Computed values

Ni6AuHg (space group P-6m2, No. 187), +2.25% biaxial strain in the (11-20) plane by DFT-PBEsol -> lattice constant a 5.262 Å, lattice constant c 4.310 Å, density 12.31 g/cm³, mean distance to the nearest neighbour 2.488 Å, shortest distance from Ni to its first shell of neighbours 2.435 Å, longest distance from Ni to its first shell of neighbours 2.825 Å
ScPb2TaO6 (space group Pmm2), -3% uniaxial strain along [100], other dimensions held by DFT-PBE -> hole mass (harmonic mean over directions) 0.517 m_e, energy relative to the unstrained cell 11.74 meV/atom, uniaxial stress, positive in tension -8.678 GPa
LiGaTaP3 (space group Ama2, No. 40) by PET-MAD-S 1.6 (machine-learned potential) -> lowest optical phonon at the zone centre (negative if imaginary) -207.3 cm⁻¹
Ge2Si (space group Imm2, No. 44), at 4 GPa by DFT-PBE -> calculated band gap 0.51 eV
Sc2In2GaN5 (space group Cm) by MS2 -> mean electron mass 0.19 electron masses
pyrite-type RuS2 (space group Pa-3, No. 205) by PET-OMat-S (machine-learned potential) -> shear modulus (Hill average) 113.1 GPa, Young's modulus (Hill average) 275.7 GPa, elastic constant C11 390.2 GPa, elastic constant C12 50.11 GPa, elastic constant C44 85.60 GPa, Poisson's ratio (Hill average) 0.219
CaCdZn4O6 (space group Cm) by hybrid DFT (HSE06) -> calculated smallest direct gap 2.380 eV
Fe3Co2Ni (space group P4/mmm, No. 123), +1% biaxial strain in the (100) plane by DFT-PBE -> calculated band gap 0.00 eV
CrCuSeTe (space group P3m1, No. 156), +1.6% uniaxial strain along [0001], other dimensions held by DFT-PBEsol -> density of states within about 0.2 eV of the Fermi level 0.276 states/eV per atom, mean Fermi velocity 3.284 10⁵ m/s, spin polarisation near the Fermi level 69.58 %, largest spin moment on one atom 2.950 μB, energy relative to the unstrained cell 1.204 meV/atom
BiFeO3 (space group R3m, No. 160) by DFT-PBE -> net moment 0.00 μB per atom [expt.: BiFeO3 (perovskite): saturation moment per atom = 0.01 μB (in a saturating field, 5 K, weak ferromagnetism of canted antiferromagnet, epitaxial film, SQUID magnetometry)]
CaCdAsI (space group Pmm2), on the lattice of CaZnAsI by HSE06@PBE -> calculated smallest direct gap 1.758 eV
WTaS2Se2 (space group P-3m1, No. 164) by PBE+D3(BJ) -> density 8.390 g/cm³, mean distance to the nearest neighbour 2.480 Å, lattice constant a 3.290 Å, lattice constant c 24.77 Å, mean distance from the Ta site to its 6 nearest neighbours 2.515 Å
TiSiO4 (space group P2, No. 3) by MACE-MPA-0+D3(BJ) (machine-learned potential) -> volume 16.7 Å³ per atom
SrHfBi2Sb4 (space group P4/mmm), at 3 GPa by DFT-PBEsol -> change in volume -4.333 %
InAl5P6 (space group Cm, No. 8), -3% uniaxial strain along [010], other dimensions held by DFT-PBE (remark: doubtful) -> mean electron mass 0.35 electron masses
In2Ga2SSe3 (space group P3m1) by vdW-DF -> calculated smallest direct gap 0.391 eV
HfPtS4 (space group P2/m), -1% uniaxial strain along [100] by PBE+D3(BJ) -> longest distance from Pt to its first shell of neighbours 2.439 Å, mean transverse strain 0.124 %
Zr6FeTe2 (space group P-62m), +2.25% shear strain between [0001] and [11-20] by DFT (r2SCAN) -> mean distance to the nearest neighbour 2.785 Å, shortest distance from Zr to its first shell of neighbours 2.561 Å, longest distance from Zr to its first shell of neighbours 3.605 Å
PtS2 (space group P-3m1), +2% biaxial strain in the (0001) plane, other dimensions held by PBE+D3(BJ) -> energy relative to the unstrained cell 11.55 meV/atom, mean in-plane stress, positive in tension 5.440 GPa
C54 TiSi2 (space group Fddd), -0.8% biaxial strain in the (010) plane by DFT-PBE -> longest distance from Ti to its first shell of neighbours 2.787 Å, strain normal to the (010) plane 0.131 %
ZnCdSe2 (space group P3m1, No. 156), +3.6% biaxial strain in the (0001) plane by MACE-MPA-0 (machine-learned potential) -> volume 28.2 Å³ per atom
Li2BiNbO6 (space group Amm2, No. 38), -1.5% uniaxial strain along [010] by DFT-PBE -> volume 15.3 Å³ per atom
Cu2IrGa (space group Fm-3m) by PET-OMat-S (machine-learned potential) (remark: without LO-TO splitting) -> top optical phonon 206 cm⁻¹
Ag2Cu2PCl (space group P4mm, No. 99) by DFT-PBEsol (remark: doubtful: it includes the strain energy of another functional's geometry) -> energy of formation 0.05 eV per atom